Simulation summary

compound	system	experimental value	functional	computed minimum direct band gap [eV]
Pb3Sn2Se5	film with its surfaces parallel to the (010) planes, approximately 9 Å thick, {100} in cubic notation, with zinc replacing the outermost tin	-	DFT-PBEsol	0.310
wurtzite LiBr	(10-10) slab, slab thickness = 10.7 Å	bulk LiBr (rock salt, Fm-3m): band gap 7.6 eV (mostly low-temperature values)	DFT-HSE06	6.041